First-principles data

Calculations on the gas-phase reaction GeMe3(iPr-amd) → GeMe3 + iPr-amd (iPr-amd: N,N'-diisopropylacetamidinato) with a collision-limit estimate on CCSD(T)//PBE0-D3(BJ) (remark: not checked against measurements) yield a log10 of an upper bound on the high-pressure rate constant in s⁻¹ at 200 °C of -15.1, a log10 of an upper bound on the high-pressure rate constant in s⁻¹ at 300 °C of -8.8 and a log10 of an upper bound on the high-pressure rate constant in s⁻¹ at 400 °C of -4.4.